Computed values

r2SCAN+rVV10 gives the reaction S-S + NH3 → S-NH2 + H-S of one molecule with one S-S bond in amorphous phase of GeS2 (at one 2.06 Å bond picked as typical, with the attacked S bonded to 2 S, and the leaving S to 1 S and 1 Ge at an angle of 96° to the bond, at the transition state) (remark: a learned potential made the glass) a partial charge of the attacked sulfur from Bader analysis of 0.40 e, a QTAIM charge of the leaving S atom of -0.69 e, a partial charge (Bader) on the molecule's N of -1.22 e and a net atomic charge of the transferred H from Bader analysis of 0.34 e.